With r²SCAN, we obtain for In2AlGa2P4As (space group Cm) (uniaxial [100] strain of +2.4%) a volume of 23 Å³/atom.
Calculations on MnFe (space group P4/mmm) with MEAM (force field) yield a volume of 12 Å³/atom.
Calculations on Sr8AuN4 (space group R-3m) with r²SCAN yield a volume of 29 Å³/atom.
Calculations on BaAgAsO4 (space group P-42c) with SevenNet-0+D3(BJ) (machine-learned potential) yield a volume of 22 Å³/atom.